First-principles data

1. lithium zinc germanate [Pc], (010) face: r²SCAN specific surface energy 0.9 J/m²